Calculated properties

With rev-vdW-DF2, we obtain for the band of the antisymmetric deformation of CH3 bonded to Hf (mixed with the bend of CH bonded to two C and Hf; 2 modes per cell) at the reacting site after the step O-H* + Hf(MeCp)2Me(OMe) → O-Hf(MeCp)Me(OMe)* + MeCpH on (101)-oriented alpha-cristobalite SiO2 with 4.9 Q3 Si-OH surface sites per nm² (1.6 nm² cell) (remark: not checked against measurements; the product may have lower forms) a surface-normal component of the infrared intensity per cell of 2.0 km/mol.